Calculated properties

LaMn2GeSi (I4mm), spins ferromagnetic by PBEsol -> unit cell dimension a 3.982 angstrom, c 10.68 angstrom, volumetric mass density 6.850 g/cm3, avg. NN distance rNN 2.516 angstrom